DFT results

crystal & symmetry & case & theory & result \\
\hline
monoclinic Li$_{2}$BeO$_{2}$ & P2, monoclinic & - & r²SCAN & density 2.31 g/cm³; cohesive energy 4.85 eV/atom \\
BeSb2 & C2/c & - & r2SCAN+rVV10 & magnetic moment 0.0 μB/atom \\
Cu2Zr2O5 & P-1 & - & r²SCAN & volume 15 Å³/atom \\
tetragonal La$_{2}$NbAg & P4/nmm, tetragonal & - & r²SCAN & density 6.99 g/cm³; energy above competing phases 61 meV/atom; cohesive energy 4.37 eV/atom; states at Fermi level 0.97 per eV per atom \\
monoclinic NiIr$_{2}$O$_{5}$ & C2/m, monoclinic & - & r2SCAN+U & formation energy -0.7 eV/atom \\
trigonal MgTaSbO$_{6}$ & P3, trigonal & - & r2SCAN+rVV10 & magnetic moment 0.0 μB/atom \\
rhombohedral Ti$_{3}$MnFe$_{4}$Co$_{4}$AlSi$_{3}$ & R3m, rhombohedral & - & r²SCAN & density 7.01 g/cm³; energy above competing phases 16 meV/atom; cohesive energy 5.05 eV/atom; states at Fermi level 0.28 per eV per atom \\
monoclinic SrZr$_{2}$VN$_{5}$ & P2$_{1}$/c, monoclinic & - & r²SCAN & magnetic moment 0.0 μB/atom \\
tetragonal Co$_{2}$NiP & I$\bar{4}$, tetragonal & - & r2SCAN+rVV10 & density 8.15 g/cm³; cohesive energy 4.93 eV/atom; states at Fermi level 0.459 per eV per atom \\
monoclinic BiTaCl$_{8}$ & C2/c, monoclinic & - & rev-vdW-DF2 & volume 31 Å³/atom \\
monoclinic nickel orthophosphate (Ni$_{3}$(PO$_{4}$)$_{2}$) & P2$_{1}$/c, monoclinic & - & r2SCAN+U & formation energy -2.0 eV/atom \\
monoclinic MgW$_{2}$O$_{6}$ & C2/c, monoclinic & - & r2SCAN+U & magnetic moment 0.2 μB/atom \\
trigonal Mg$_{6}$Mo$_{2}$O$_{9}$ & P$\bar{3}$1m, trigonal & - & r2SCAN+U & density 4.63 g/cm³; energy above competing phases 27 meV/atom \\
hexagonal K$_{3}$BN$_{2}$ & P6$_{3}$/mmc, hexagonal & treated as non-magnetic & r²SCAN & formation energy -0.6 eV/atom \\
monoclinic Y$_{4}$MnN$_{5}$ & C2/m, monoclinic & - & r²SCAN & largest atomic moment 2.98 μB; magnetisation 0.00 T; lead of parallel spins over the best other order -247.4 meV per magnetic atom \\
orthorhombic AlV$_{2}$O$_{4}$ & Imma, orthorhombic & - & r2SCAN+U & density 4.45 g/cm³; energy above competing phases 121 meV/atom \\